Simulation summary

Task: estimate the DFT (PBEsol) result for Ba-doped tetragonal (P42/nmc) Hf$_{0.5}$Zr$_{0.5}$O$_2$ with Ba on 6.25% of cation sites and compensating vacancies on 3.12% of O sites (zero pressure, one Hf$_{15}$Zr$_{15}$Ba$_2$O$_{62}$ SQS) (remark: the same calculation in r2SCAN+rVV10 missed its lab check; the tetragonal cell is distorted, and is tetragonal only on average; linear only in small fields).
Answer: mean static permittivity (at fixed strain) 31.7, lowest principal static permittivity (at fixed strain) 26.3, middle principal static permittivity (at fixed strain) 30.1 and highest principal static permittivity (at fixed strain) 38.6

Q: What does hybrid DFT (HSE06) give for m-ZrO$_2$ (space group P21/c) with substitutional La at 6.25% and Ce at 3.12% of cation sites plus charge-compensating vacancies at 1.56% of O sites (zero pressure, one Zr$_{29}$La$_2$CeO$_{63}$ SQS)?
A: The mean static permittivity (at fixed strain) is 21.2, the lowest principal static permittivity (at fixed strain) is 18.1, the middle principal static permittivity (at fixed strain) is 21.9 and the highest principal static permittivity (at fixed strain) is 23.6.

Task: estimate the DFT-LDA result for perovskite BaSnO3 ((110) film at 0% biaxial strain, space group C2/m, pseudocubic axes a ≤ b, single domain at 0 K and fixed strain) (remark: not checked against measurements; its symmetry isn't settled).
Answer: mean static permittivity 20.4, static permittivity normal to the film 20.4, static permittivity along a 20.3, static permittivity along b 20.3 and static permittivity along c 20.5

Task: estimate the DFT-LDA result for (Sc, P) co-doped rutile TiO$_2$ with 1 Sc and 1 P on Ti sites in 8 formula units (most stable configuration found, fully relaxed cell, monoclinic Cm, parent rutile axes with a ≤ b, monodomain, constant strain, T = 0 K) (remark: the same calculation in r2SCAN+rVV10 missed its lab check; the cell is polar, so this may be a frozen ferroelectric's response; undoped rutile TiO2 comes out much too soft).
Answer: mean static permittivity 88.9, static permittivity along a 97.7, static permittivity along b 97.7 and static permittivity along c 71.2

Task: estimate the DFT (r2SCAN) result for Al-doped monoclinic HfO$_2$ (P21/c) with Al on 6.25% of cation sites and charge-compensating vacancies on 1.56% of O sites (in-plane lattice fixed to the polar phase's (001) plane at -3% biaxial strain, most stable orientation of this phase, one Hf$_{30}$Al$_2$O$_{63}$ special quasirandom structure) (remark: not checked against measurements).
Answer: mean static permittivity (at fixed strain) 16.9, static permittivity normal to the film (at fixed strain, with its long axis along the film's normal and its twofold axis in the film's plane) 14.8, mean optical permittivity 4.50, lowest principal static permittivity (at fixed strain) 14.1, middle principal static permittivity (at fixed strain) 17.8 and highest principal static permittivity (at fixed strain) 18.9

Q: What does r2SCAN+rVV10 give for the monoclinic P21/c phase of ZrO$_2$ with 6.25 cat.% Si and an uncompensated O-vacancy site fraction of 3.12% (zero pressure, one Zr$_{30}$Si$_2$O$_{62}$ SQS) (remark: not checked against measurements)?
A: The mean static permittivity (at fixed strain) is 20.0, the mean optical permittivity is 5.20, the lowest principal static permittivity (at fixed strain) is 16.3, the middle principal static permittivity (at fixed strain) is 19.7 and the highest principal static permittivity (at fixed strain) is 24.0.

Task: estimate the DFT (PBEsol) result for anatase TiO2 with 1 Al for Ti and 1 interstitial Li in 16 formula units (lowest arrangement found, stress-free, space group C2, the ideal anatase cell's axes a ≤ b, single domain at 0 K and fixed strain) (remark: the same calculation in r2SCAN+rVV10 missed its lab check).
Answer: mean static permittivity 49.8, static permittivity along a 60.0, static permittivity along b 60.0 and static permittivity along c 29.6

Q: What does DFT-LDA give for a (111)-oriented rock-salt SrO/BaO superlattice (layers 2 and 1 cation planes thick, unstressed P$\bar{3}$m1 cell, pseudo-cubic axes ordered a ≤ b ≤ c, one domain at 0 K, strain held fixed) (remark: not checked against measurements)?
A: The mean static permittivity is 28.0, the static permittivity normal to the layers is 26.4, the static permittivity along a is 28.0, the static permittivity along b is 28.0 and the static permittivity along c is 28.0.

Task: estimate the DFT-LDA result for La-doped tetragonal (P42/nmc) Hf$_{0.5}$Zr$_{0.5}$O$_2$ with La on 6.25% of cation sites and compensating vacancies on 1.56% of O sites (in-plane lattice fixed to the polar phase's (001) plane at -2% biaxial strain, most stable orientation of this phase, one Hf$_{15}$Zr$_{15}$La$_2$O$_{63}$ special quasirandom structure) (remark: the same calculation in r2SCAN+rVV10 missed its lab check).
Answer: mean static permittivity (at fixed strain) 41.4, static permittivity normal to the film (at fixed strain, with its fourfold axis in the film's plane) 49.7, lowest principal static permittivity (at fixed strain) 23.3, middle principal static permittivity (at fixed strain) 47.6 and highest principal static permittivity (at fixed strain) 53.3

Task: estimate the DFT (PBEsol) result for La,Ce-codoped t-Hf$_{0.5}$Zr$_{0.5}$O$_2$ (P42/nmc) with 6.25% La and 3.12% Ce on the cation sublattice and 1.56% of O sites vacant for charge compensation (zero pressure, one Zr$_{15}$Hf$_{14}$La$_2$CeO$_{63}$ SQS) (remark: the same calculation in r2SCAN+rVV10 missed its lab check).
Answer: mean static permittivity (at fixed strain) 44.6, lowest principal static permittivity (at fixed strain) 25.0, middle principal static permittivity (at fixed strain) 50.8 and highest principal static permittivity (at fixed strain) 58.0

Q: What does r2SCAN+rVV10 with PBEsol's Born charges and ε∞ give for TiO$_2$ in the rutile structure with Be on 1 of the Ti sites and 1 O site left vacant in 12 formula units (minimum-energy configuration among those tried, relaxed to σ = 0, SG P1, ideal rutile axes a ≤ b, one domain, 0 K, constant strain) (remark: this method missed its lab check; the cell is polar, so this may be a frozen ferroelectric's response; undoped rutile TiO2 comes out much too soft)?
A: The mean static permittivity is 122, the static permittivity along a is 87.9, the static permittivity along b is 82.4 and the static permittivity along c is 196.

Task: estimate the hybrid DFT (HSE06) result for polar orthorhombic (Pca21) HfO2 with La on 3.12% of the cation sites and Ta on 3.12% of the cation sites (stress-free, one quasi-random Hf30LaTaO64 cell).
Answer: mean static permittivity (at fixed strain) 21.8, static permittivity along the long axis a (at fixed strain) 19.1, static permittivity along b (at fixed strain) 23.8 and static permittivity along the polar axis c (at fixed strain) 22.5

Task: estimate the hybrid DFT (HSE06) result for P42/nmc-phase ZrO$_2$ whose cation sites are 3.12% Sc and whose anion sites are 1.56% Cl (zero pressure, one Zr$_{31}$ScO$_{63}$Cl SQS) (remark: the same calculation in r2SCAN+rVV10 missed its lab check; the tetragonal cell is distorted, and is tetragonal only on average; functionals disagree widely).
Answer: mean static permittivity (at fixed strain) 27.8, lowest principal static permittivity (at fixed strain) 17.6, middle principal static permittivity (at fixed strain) 32.1 and highest principal static permittivity (at fixed strain) 33.8

Task: estimate the DFT (r2SCAN) result for Ge-substituted ZrO$_2$ (monoclinic, P21/c) with a Ge cation fraction of 6.25% (in-plane lattice fixed to the polar phase's (111) plane at -2% biaxial strain, most stable orientation of this phase, one Zr$_{30}$Ge$_2$O$_{64}$ special quasirandom structure) (remark: not checked against measurements; the monoclinic phase is strongly distorted).
Answer: mean static permittivity (at fixed strain) 22.1, static permittivity normal to the film (at fixed strain, with its long axis at about 55° to the film's normal, its twofold axis at about 55° to the film's normal and the normal within its acute angle) 20.2, mean optical permittivity 4.81, lowest principal static permittivity (at fixed strain) 16.4, middle principal static permittivity (at fixed strain) 21.9 and highest principal static permittivity (at fixed strain) 27.9

Task: estimate the DFT-LDA result for perovskite-type LaScO$_3$ (monodomain (110) epilayer at 0 K, +2% equibiaxial strain, Pnma, pseudocubic a ≤ b, fixed-strain boundary conditions) (remark: not checked against measurements).
Answer: mean static permittivity 31.7, static permittivity normal to the film 31.4, static permittivity along a 29.9, static permittivity along b 29.9 and static permittivity along c 35.4

Q: What does DFT-LDA give for lutetium-doped Hf$_{0.5}$Zr$_{0.5}$O$_2$ in the polar Pca2_1 phase, Lu on 6.25% of cation sites with compensating V_O on 1.56% of O sites ((001) film, +2% epitaxial strain, one Hf$_{15}$Zr$_{15}$Lu$_2$O$_{63}$ SQS supercell) (remark: not checked against measurements)?
A: The mean static permittivity (at fixed strain) is 24.4, the static permittivity normal to the film (at fixed strain) is 24.7, the mean optical permittivity is 5.25, the static permittivity along the long axis a (at fixed strain) is 21.3, the static permittivity along b (at fixed strain) is 27.2 and the static permittivity along the polar axis c (at fixed strain) is 24.7.